Simulation summary

Compound & Space group & Case & Functional & Remark & Net moment [μB/atom] \\
\hline
CoMn5(100) surface & Cmmm, #65 & 5.2 Å thin film & DFT-PBEsol & doubtful & 0.49 \\
LaMn2NSi(100) surface & Cmcm, #63 & 5.7 Å thin film & DFT-HSE06 & not the ground state & 1.29 \\
Co4NiIn5 & P4/mmm & - & HSE12 & - & 0.65 \\
Hf2S4Te2V & C2/m, #12 & - & r²SCAN+D3(BJ) & - & 0.17 \\
ordered PuSb0.5P0.5 & P4/mmm, #123 & - & HSE12s & - & 2.49 \\
Ag2Co2Cu & - & (001) surface slab, approximately 11 Å thick, indexed in the ordered unit cell, with Ni on the outermost Ag sites & DFT-r2SCAN & - & 0.89 \\
Fe3Ga & Cmcm & - & v2-sregTM & - & 1.66 \\
Fe2NiPd5 & I4/mmm, #139 & - & DFT-PBEsol & - & 1.12 \\